formula	space group	system	functional	result
MoNi5	F-43m, cubic	Ti substituting for Mo (TiMo), 1/4 substitution	HISS	density of states N(E) averaged over approximately EF ± 0.4 eV 0.496 states/eV per atom
La2FeMoCu2Al10	C2, monoclinic	-	MGGAC	density of states N(E) averaged over approximately EF ± 0.4 eV 0.402 states/eV per atom; spin polarization around the Fermi energy -8.70 %
Ti8V4PdAu3	Cm, monoclinic	-	DFT (PBEsol)	density of states N(E) averaged over approximately EF ± 0.4 eV 0.969 states/eV per atom; energy relative to the composition-weighted average of Ti2VAu and Ti2VPd in their Ama2 forms -1.442 meV atom⁻¹
In3Sn	P4/mmm, tetragonal	neutral interstitial B atom (B_i), 32-atom supercell	r²SCAN+D3(BJ)	density of states N(E) averaged over approximately EF ± 0.4 eV 0.444 states/eV per atom
MgAu2Ga	P63/mmc	-	r²SCAN+D3(BJ)+SOC	density of states N(E) averaged over approximately EF ± 0.4 eV 0.206 states/eV per atom
Ni2In3	P-3m1, trigonal	Y substituting for In (YIn) (6-fold site), x_Y = 11.1%	vdW-DF2	density of states N(E) averaged over approximately EF ± 0.4 eV 0.435 states/eV per atom
AgGa3Al	P6_3mc, hexagonal	neutral Ga vacancy (VGa) (next to 3 Al and 9 Ga), 40-atom supercell	r²SCAN+D4	density of states N(E) averaged over approximately EF ± 0.4 eV 0.325 states/eV per atom
Au3Ag2In4	P3m1, trigonal	neutral antisite In on the Au sublattice (InAu) (next to 4 Ag and 4 In), 36-atom supercell	DFT (LDA)	density of states N(E) averaged over approximately EF ± 0.4 eV 0.345 states/eV per atom
Mg2TiIn3S8	R-3m, rhombohedral	neutral S vacancy (VS) (next to 3 In and 1 Mg), 28-atom supercell	DFT (PBEsol)	density of states N(E) averaged over approximately EF ± 0.4 eV 0.248 states/eV per atom; spin polarization around the Fermi energy 49.26 %; net spin magnetization integrated over the cell 1.933 Bohr magnetons; maximum spin magnetic moment on a single atom 0.637 Bohr magnetons
RhSi2	Cmce, orthorhombic	neutral native Si interstitial (Si_i), 48-atom supercell	DFT (PBEsol)	density of states N(E) averaged over approximately EF ± 0.4 eV 0.274 states/eV per atom
SrCa2YSe4	P2/m, monoclinic	neutral Sr vacancy (VSr), 32-atom supercell	hybrid DFT (HSE06)	density of states N(E) averaged over approximately EF ± 0.4 eV 0.187 states/eV per atom
BaPt4Al6	P-6m2, hexagonal	-	r²SCAN+SOC	density of states N(E) averaged over approximately EF ± 0.4 eV 0.346 states/eV per atom
Sr2AgCu3As4	P-4m2, tetragonal	neutral antisite Ag on the Cu sublattice (AgCu) (4-fold site), 30-atom supercell	DFT (PBEsol)	density of states N(E) averaged over approximately EF ± 0.4 eV 0.327 states/eV per atom
NiAgAl3	I4mm, tetragonal	-	SG4	density of states N(E) averaged over approximately EF ± 0.4 eV 0.424 states/eV per atom
Ba2Nb5O9	P4/mmm, tetragonal	Na substituting for Nb (NaNb) (5-fold site), 1/10 substitution	r²SCAN+SOC	density of states N(E) averaged over approximately EF ± 0.4 eV 0.139 states/eV per atom
ScAuAl	P-62c, hexagonal	Zn substituting for Au (ZnAu) (next to 6 Al and 3 Sc), 1/12 substitution	vdW-DF3-opt2	density of states N(E) averaged over approximately EF ± 0.4 eV 0.426 states/eV per atom
Mg3FeAl9Si5	P31m, trigonal	-	BLYP	density of states N(E) averaged over approximately EF ± 0.4 eV 0.235 states/eV per atom
V2Pt2SSe7	Pm, monoclinic	Te substituting for Se (Te_Se) (site 2 of 7), 1/14 substitution	rVV10	density of states N(E) averaged over approximately EF ± 0.4 eV 0.473 states/eV per atom; spin polarization around the Fermi energy 42.56 %; net spin magnetization integrated over the cell 3.456 Bohr magnetons; maximum spin magnetic moment on a single atom 1.032 Bohr magnetons
HfTaSe	P4/nmm, tetragonal	-	DFT (r2SCAN)	density of states N(E) averaged over approximately EF ± 0.4 eV 0.520 states/eV per atom
YScAu2Ge2	P3m1, trigonal	Ni substituting for Au (NiAu) (7-fold site), 1/8 substitution	DFT (r2SCAN)	density of states N(E) averaged over approximately EF ± 0.4 eV 0.158 states/eV per atom
Sr2PtI	P2_1/m, monoclinic	neutral I vacancy (VI), 32-atom supercell	DFT (r2SCAN)	density of states N(E) averaged over approximately EF ± 0.4 eV 0.428 states/eV per atom
W3VS4Se4	P3m1, trigonal	neutral Se vacancy (Vac_Se) (site 3 of 4), 36-atom supercell	HSE06+D3(BJ)	density of states N(E) averaged over approximately EF ± 0.4 eV 0.046 states/eV per atom; spin polarization around the Fermi energy 20.57 %; net spin magnetization integrated over the cell 3.038 Bohr magnetons; maximum spin magnetic moment on a single atom 1.139 Bohr magnetons
CaAl2Si2	P6_3/mmc, hexagonal	neutral Si vacancy (VSi), 30-atom supercell	r²SCAN+rVV10	density of states N(E) averaged over approximately EF ± 0.4 eV 0.223 states/eV per atom
Ca2Pd4Ga3Sb	P-4m2, tetragonal	neutral Ga vacancy (VGa) (4-fold site), 30-atom supercell	mBEEF	density of states N(E) averaged over approximately EF ± 0.4 eV 0.448 states/eV per atom